## interstitial O atom in the vicinity of the SiO<sub>2</sub>/Si<sub>3</sub>N<sub>4</sub> interface, 1.9 Å into the amorphous SiO2 from interface 1, bonded to 2 Si at charge +2, bonded to 2 Si at charge -2
TASK results
remark: one site in one model; includes a wider rearrangement of the stack; the defect moves or rebonds away from this site; the same calculation in HSE06 missed its lab check
0/-2 CTL referenced to the VBM of amorphous Si<sub>3</sub>N<sub>4</sub>: 1.75 eV